HSE06 on r2SCAN geometries gives an O atom (neighbours Ga at 2.10 Å (which has 4 O), In at 2.13 Å (6 O), In at 2.28 Å (5 O), In at 2.29 Å (7 O); 3.08 Å from the defect) at an O vacancy (charge +1; the missing O was bonded to 1 In and 2 Ga; nearest metals Ga at 1.7 Å, Ga at 1.7 Å, In at 2.6 Å, In at 3.6 Å and In at 3.9 Å) in amorphous In-Ga mixed oxide with a molar In-to-Ga ratio of 1:1 (remark: not checked against measurements; a learned potential made the glass; this form is never the stable one in HSE06) a ¹⁷O isotropic hfcc of -40.8 MHz, a smallest-magnitude ¹⁷O A-tensor principal component of -30.6 MHz, an intermediate-magnitude ¹⁷O A-tensor principal component of -30.7 MHz and a ¹⁷O hyperfine coupling A_zz (largest-magnitude principal value) of -61.3 MHz. scalar-relativistic PBE0 predicts that a single gas-phase pair of neutral Br and Au atoms (lowest electronic state found, classical scattering by the repulsive part of the potential, by centre-of-mass energy) (remark: not checked against measurements) has a diffusion cross-section Q⁽¹⁾ at E = 100 eV of 4.92 Å², a diffusion cross-section Q⁽¹⁾ at E = 300 eV of 3.25 Å², a diffusion cross-section Q⁽¹⁾ at E = 1000 eV of 1.87 Å² and a diffusion cross-section Q⁽¹⁾ at E = 3000 eV of 1.03 Å². r2SCAN+rVV10 predicts that Ta(NMe2)5 adsorbed on a free sheet of graphene (coverage 0.77 per nm², intact) (remark: not checked against measurements) has an adsorbate binding energy E_b (more negative = stronger binding) of -0.73 eV. RPBE gives a Si dangling bond (backed by three Si, a centre of the Pb family) near the interface of Si(001) surface covered with Si2N2O (0.8 Å into the Si from interface 1, total charge 0, reaction: Si• + HF → Si-F + H) (remark: one path at one site in one model; the released atom ends up bonded, not free; an end point may not be fully relaxed; not checked against measurements) an energy of the transition state relative to the final state of 1.53 eV. ωB97M-V without VV10//ωB97X-D3(BJ) gives gaseous Si(NH2)3 (name: triamidosilicon) a μ_tot of 0.25 D. ωB97M-V//ωB97X-D3(BJ) predicts that the gas-phase dissociation Pd(PF3)2⁺ → Pd(PF3)⁺ + PF3 (remark: not checked against measurements) has a dissociation energy at 0 K of 1.22 eV. transition-state theory with Eckart tunneling on PW6B95-D3(BJ)//ωB97X-D3(BJ) predicts that the gas-phase protolysis Pt(CH2CHCH2)2 + HCl → Pt(CH2CHCH2)Cl + CH3CHCH2 (remark: the same calculation in ωB97M-V missed its lab check on rates; a lower saddle may exist) has a log₁₀ of the rate coefficient in cm³ molecule⁻¹ s⁻¹ at 100 °C in the high-pressure limit of -23.3, a log₁₀ of the rate coefficient in cm³ molecule⁻¹ s⁻¹ at 200 °C in the high-pressure limit of -21.1, a log₁₀ of the rate coefficient in cm³ molecule⁻¹ s⁻¹ at 300 °C in the high-pressure limit of -19.6 and a log₁₀ of the rate coefficient in cm³ molecule⁻¹ s⁻¹ at 400 °C in the high-pressure limit of -18.6. r2SCAN+rVV10 on rev-vdW-DF2 geometries gives an ordered monolayer of the carboxylic acid C3H6O2 (R-COOH → RCOO* + H*, R = ethyl, H* on a surface anion) on bare monoclinic HfO2(001) (3.79 molecules per nm², 1 per cell) (remark: this kind of calculation missed its lab check; such changes were mostly too negative; includes a rearrangement of the surface) a WF shift vs. uncoated substrate (flat-band vacuum-level step) of -1.98 eV. r2SCAN+rVV10//rev-vdW-DF2 predicts that the reaction Ti(HI)(NH)I3* → Ti(NH)I3* + HI* on N/Ti-terminated TiN(100) (remark: the same calculation in rev-vdW-DF2 missed its lab check; the barrier may be far too high, as the path may not begin at the reactant's lowest pose; only an estimate, as no saddle converged) has an activation barrier relative to the adsorbed reactant of 0.90 eV. HSE06 hybrid DFT predicts that the P vacancy (V(P)) in InP (charge 0, spin 1/2, about D2d symmetry, nucleus: P with 4 In at 2.55 to 2.57 Å, 2.57 Å from the atom with the most spin, mean of 8 alike) (remark: this charge is never the stable one; a mean over unlike nuclei or directions; the isotropic part lacks core polarization) has a ³¹P A-tensor principal component of least magnitude of 69.9 MHz, a ³¹P hyperfine parameter A_yy (principal value of intermediate magnitude) of 71.1 MHz and a largest-magnitude eigenvalue of A(³¹P) of 108 MHz. HSE06 ΔSCF on r2SCAN geometries predicts that N on the B site (N(B)) in c-BN (charge 0, atom: N with 3 N at 1.44 Å, part of the defect) (remark: such values missed their lab check) has a N 1s binding energy shift with respect to the pristine bulk of 2.51 eV. RPBE ΔSCF on r2SCAN+rVV10 geometries gives a surface Co atom (bonded to 9 Co, and to I of the adsorbate; level with the adsorbate-free surface's top heavy atom; one of 6 alike) beside reacted SiH2I2 (split into SiH (on Co), H (on Co) and 2 × I (on Co)) on clean Co(0001) surface (coverage 1.19 per nm²) (remark: its lab check passed, but had no case like this; other products may be lower; about the mean of a spin-split line) a Co 2p3/2 binding energy shift relative to the substrate peak of -0.16 eV. r2SCAN meta-GGA gives a Ga atom (bonded to 5 O; 2.81 Å from the defect) at an O vacancy (charge 0; the missing O was bonded to 1 In, 1 Ga and 1 Zn; nearest metals Ga at 1.8 Å, In at 2.1 Å, Zn at 2.4 Å, Ga at 2.8 Å and Ga at 3.2 Å) in InGaZnO4 in the amorphous state (remark: such values missed their lab check; a learned potential made the glass; it may ionize in a larger cell) a gallium-71 quadrupolar coupling C_Q of 19.3 MHz and a quadrupolar asymmetry of 0.06. ωB97X-D3(BJ) gives the gas-phase ligand exchange AlCl3 + Al(C2H5)3 → Al(C2H5)Cl2 + Al(C2H5)2Cl a distance between the Al and Cl atoms of the reacting bond in the first reactant of 2.07 Å, a Mayer bond order (MBO) of the reactive Al–Cl bond in the first reactant of 1.27, a first reactant's Hirshfeld charge on aluminum of 0.54 e, a bond distance d(Al–C) (reactant 2, reacting bond) of 1.96 Å, an Al–C Mayer bond order in the second reactant (reacting bond) of 1.03 and a Hirshfeld charge on Al in the second reactant of 0.57 e. r2SCAN+rVV10 predicts that a single Ru adatom at a B step (with a triangular microfacet) of Ru(0001), with Cu in every third edge site (remark: this method missed its lab check on barriers; the program warned about an electronic state; functionals disagree on its spin; the slab's magnetism may be an artefact; the added element's arrangement is assumed) has an activation energy for adatom hopping on the upper terrace of 0.603 eV, an E_d for hopping along the lower side of the step edge of 0.806 eV, an E_a for step descent by hopping (initial state at the upper step edge) of 0.791 eV, a saddle-point energy for hopping down the step relative to the terrace-diffusion saddle point of 0.398 eV, a step-descent barrier by exchange, from the upper step edge of 0.244 eV and an additional step-edge barrier for exchange descent, taken as descent saddle energy minus terrace saddle energy of -0.149 eV. rev-vdW-DF2 gives Ir in place of one Mo atom 1.1 Å below the Si-terminated tetragonal MoSi2(112) surface a signed vertical distance of Ir above the clean slab's top atoms of -1.34 Å, an off-site displacement of Ir of 0.20 Å, a shortest Ir–Si distance of 2.47 Å, a q_Bader(Ir) of -1.38 e and a maximum relaxation distance of any host atom of 0.32 Å. HSE06 on r2SCAN+rVV10 geometries predicts that a periodic (001) heterostructure of alternating SrTiO3 and LaAlO3 perovskite layers (2 and 2 cation planes in turn, stress-free, space group P4bm) (remark: not checked against measurements) has a computed electronic band gap of 3.18 eV. LAK on r2SCAN geometries predicts that an O atom (of a hydroxyl; neighbours Ga at 1.92 Å (which has 4 O), Zn at 2.04 Å (4 O), In at 2.47 Å (6 O); H at 1.002 Å; 1.0 Å from the defect) at interstitial H (charge +1; as a hydroxyl; nearest metals Zn at 2.2 Å, Ga at 2.4 Å, In at 2.5 Å, In at 2.8 Å and In at 2.9 Å) in amorphous In-Ga-Zn oxide (In:Ga:Zn = 5:1:3) (remark: such values missed their lab check; a learned potential made the glass) has a ¹⁷O C_Q of -4.46 MHz and a quadrupolar asymmetry of 0.55. PBE0-D3(BJ)//ωB97X-D3(BJ) gives the initial complex formed between PtCl2(CO) and SiH2Cl2 in the gas phase before the oxidative-addition step that yields PtH(SiHCl2)Cl2(CO) (singlet) (remark: not checked against measurements) an enthalpy at 298 K with respect to the infinitely separated reactants of -85.7 kJ mol⁻¹. DFT-LDA gives a 5-layer stack of WSe2 in AbA BcB CaC AbA CaC stacking (sites lettered from the bottom, anions in capitals) (remark: not checked against measurements) a mean electrostatic potential at the atomic positions in layer 2 referenced to that in layer 1 (bottom layer counted first) of -52.2 mV, a mean electrostatic potential at the atomic positions in layer 3 referenced to that in layer 2 (bottom layer counted first) of -65.9 mV, a mean electrostatic potential at the atomic positions in layer 4 referenced to that in layer 3 (bottom layer counted first) of -62.8 mV and a mean electrostatic potential at the atomic positions in layer 5 referenced to that in layer 4 (bottom layer counted first) of 49.5 mV. transition-state theory on HSE06-D3(BJ)//r2SCAN+rVV10 gives HfI4 adsorbed on a full inhibitor layer of butylphosphonic acid (bound by BuPO3H2 + OH* → PC4H10O3* + H2O; 3.4 per nm²) on non-crystalline SiO2 with 4.1 surface OH groups per square nanometer (1.45 nm² cell) (remark: not checked against measurements; one patch of a glass that a learned potential made; the slab has a lower form; with estimated vibrations) an Arrhenius E_a for molecular desorption at 250 °C of 2.02 eV, a log10 of the molecular desorption rate constant in s⁻¹ at 150 °C of -6.2, a log10 of the molecular desorption rate constant in s⁻¹ at 250 °C of -1.5 and a log10 of the molecular desorption rate constant in s⁻¹ at 350 °C of 1.6. scalar-relativistic PBE0 predicts that a single gas-phase pair of neutral Mo and Hf atoms (lowest electronic state found, relative to the separate atoms) (remark: not checked against measurements) has an interaction energy ΔE_int at 0.35 Å of 10124.6 eV, an interaction energy ΔE_int at 0.4 Å of 6932.8 eV, an interaction energy ΔE_int at 0.45 Å of 4857.6 eV, an interaction energy ΔE_int at 0.5 Å of 3415.5 eV, an interaction energy ΔE_int at 0.6 Å of 1785.9 eV and an interaction energy ΔE_int at 0.7 Å of 1010.0 eV. DFT (PBEsol) predicts that Cu at the coincidence-lattice interface of Ru(0001) on Ti(0001) (one solute atom per 1.01 nm², matched at 16:13 surface cells, rotated by 13.9°, Ti strained by 2.2% and 2.2%) (remark: not checked against measurements; an idealized interface, with no sites tried inside the Ti) has a segregation energy at the most stable site, relative to a substitutional site in bulk Ru (negative = favorable segregation) of -0.62 eV. r2SCAN meta-GGA predicts that Sc incorporated on the Si sublattice (Sc(Si)) in β-Si3N4 (net spin 1 μB at charge 0 and 0 μB at charge -1) (remark: such energies were too low in their lab check) has a vertical emission energy for radiative electron capture at charge state 0 of 4.30 eV and a vertical optical ionization energy, hole to the valence band, initial charge state 0 of 0.69 eV.